Computed values

| compound | case | method | remark | gallium-71 quadrupolar coupling C_Q [MHz] |
|---|---|---|---|---|
| amorphous In-Ga-Zn-O (In:Ga:Zn = 1:4:1) | Ga atom (bonded to 4 O at 1.82 to 1.88 Å) (the 2nd highest in coupling of 3 such), defect-free, quenched sample 6 | LAK on r2SCAN geometries | such values missed their lab check; a learned potential made the glass; the sign means little, as η is near 1 | 11.7 |
| amorphous In-Ga oxide (In:Ga = 1:1) | Ga atom (bonded to 4 O and 1 H; to 4 O without the defect; 2.00 Å from the defect) at interstitial H (charge -1; as H on metal; nearest metals Ga at 1.7 Å, Ga at 2.0 Å, In at 3.1 Å, In at 3.1 Å and In at 3.3 Å) | HSE06 on r2SCAN geometries | such values missed their lab check; a learned potential made the glass; usually not the lowest form at this charge | 21.7 |
| a-Ga-Zn-O (cation ratio Ga:Zn = 2:1) | Ga atom (bonded to 5 O at 1.91 to 2.02 Å), defect-free, quenched sample 6 | LAK on r2SCAN geometries | such values missed their lab check; a learned potential made the glass | 25.2 |
| a-In-Ga-O (cation ratio In:Ga = 1:2) | Ga atom (bonded to 4 O at 1.76 to 1.95 Å), defect-free, quenched sample 4 | LAK on r2SCAN geometries | such values missed their lab check; a learned potential made the glass | 23.3 |
| a-Ga-Zn-O (cation ratio Ga:Zn = 5:1) | Ga atom (bonded to 5 O at 1.88 to 2.04 Å), defect-free, quenched sample 3 | r2SCAN with semicore states | such values missed their lab check; a learned potential made the glass | -13.9 |
| amorphous In-Ga-Zn-O (In:Ga:Zn = 2:1:2) | Ga atom (bonded to 5 O at 1.82 to 2.20 Å), defect-free, quenched sample 7 | r2SCAN with semicore states | such values missed their lab check; a learned potential made the glass; the sign means little, as η is near 1 | -15.3 |
| amorphous In-Ga-Zn oxide (In:Ga:Zn = 2:3:1) | Ga atom (bonded to 4 O at 1.78 to 1.87 Å), defect-free, quenched sample 4 | r2SCAN with semicore states | such values missed their lab check; a learned potential made the glass | -16.7 |
| amorphous In-Ga-Zn-O (In:Ga:Zn = 2:1:3) | Ga atom (bonded to 4 O at 1.78 to 1.92 Å), defect-free, quenched sample 7 | LAK on r2SCAN geometries | such values missed their lab check; a learned potential made the glass | 18.6 |